DFT results

HSE06 on r2SCAN geometries predicts that BAs (F-43m) with Mg on 1.56% of the B sites (5.7×10²⁰ cm⁻³) (periodic array of neutral dopants, at the undoped r2SCAN lattice, no spin-orbit coupling) (remark: this method missed its lab check) has a calculated bandgap shift of the undoped host with the same number of holes and a uniform compensating background of -0.012 eV, an optical mass of the pristine host at the same hole density with compensating jellium of 0.331 m₀ and an unscreened ħω_p (undoped host, same hole concentration in jellium) of 1.54 eV. HSE06 on r2SCAN geometries gives MgZnO2 (Pmc21) with 6.25% of the O sites occupied by F (2.6×10²¹ cm⁻³) (ordered alloy, periodic array of neutral dopants, site beside 2 Mg and 2 Zn, at the undoped r2SCAN lattice, site symmetry m, no spin-orbit coupling) (remark: this method missed its lab check; another form is close in energy, and other methods may prefer it) a calculated Δ(E_C − E_V) of the pristine host with the same density n of jellium-compensated electrons of -0.304 eV, a blue shift of the absorption edge of the undoped host at the same electron concentration in jellium of 1.417 eV, a Drude effective mass of the pure host with as many conduction electrons on a homogeneous positive background of 0.547 m₀ and an unscreened plasma energy E_p of the undoped host with an equal conduction-electron density on a uniform positive background of 2.58 eV.